First-principles data

SnSi23Se48 (space group C2) was studied in rev-vdW-DF2, where its atomic volume equals 28 Å3/atom.